DFT (PBEsol) gives CsHgAs3O6 [R3] (-1% biaxial strain in the (0001) plane) a directionally averaged hole effective mass (harmonic mean) of 0.926 m_0, a total energy per atom referenced to zero strain of 0.916 meV/atom and a mean in-plane stress (negative in compression) of -0.527 GPa.

optB88-vdW predicts that CdSn2GeO4 [Cm] (at p = 3 GPa) (remark: doubtful) has a directionally averaged hole effective mass (harmonic mean) of 1.569 m_0.

GLLB-SC predicts that BaPbSn2O6 [P4/mmm] (uniaxial strain ∥ [001]: +1%) (remark: doubtful) has a directionally averaged hole effective mass (harmonic mean) of 1.598 m_0.

DFT (PBEsol) predicts that ScAl3N4 [Pm-3m] has a directionally averaged hole effective mass (harmonic mean) of 0.423 m_0.

DFT-LDA gives matlockite PbFCl ((001)-plane biaxial strain: -3%) a directionally averaged hole effective mass (harmonic mean) of 0.895 m_0.

DFT-LDA predicts that ScCu2InO4 [P-3m1] (remark: doubtful) has a directionally averaged hole effective mass (harmonic mean) of 1.463 m_0.

DFT (PBE) predicts that Si3Ge3N8 [Pm] has a directionally averaged hole effective mass (harmonic mean) of 1.225 m_0.

DFT-LDA predicts that CaHf2O5 [Cmcm] ((001)-plane biaxial strain: +0.75%) (remark: doubtful) has a directionally averaged hole effective mass (harmonic mean) of 1.395 m_0.

DFT (PBEsol) gives Ca3HfTi2O9 [P-3m1] (with the lattice vectors of Sr3HfTi2O9) a directionally averaged hole effective mass (harmonic mean) of 1.312 m_0.

DFT (PBE) gives Sc3InN4 [Pm-3m] ((001)-plane biaxial strain: -0.8%) a directionally averaged hole effective mass (harmonic mean) of 0.548 m_0, a total energy per atom referenced to zero strain of 1.947 meV/atom and a mean in-plane stress (negative in compression) of -3.127 GPa.

DFT (PBEsol) predicts that InYAl2N4 [P-42m] (+0.5% biaxial strain in the (110) plane) has a directionally averaged hole effective mass (harmonic mean) of 1.367 m_0.

DFT (PBEsol) predicts that InGaSe3 [C2/m] has a directionally averaged hole effective mass (harmonic mean) of 0.538 m_0.